Calculations on Rh3Li2NaS6 [R-3, rhombohedral] with DFT-HSE06 yield a theoretical band gap of 2.11 eV. With DFT-HSE06, we obtain for a thin film exposing the (100) face of AgMgSr (film thickness ~8 Å, plane indexed on the ordered lattice, Cu replacing the outermost Ag atoms) a theoretical band gap of 0.00 eV.